First-principles data

- Ba4P3 in Pbam, #55: r2SCAN+rVV10 shifted to the HSE06 gap refractive index extrapolated to infinite wavelength 2.80, electronic dielectric constant 7.82, 589 nm refractive index 3.47, long-wavelength birefringence 0.102, birefringence at a wavelength of 589 nm 0.231, direct-transition absorption onset at α = 1 × 10⁴ cm⁻¹ 1.82 eV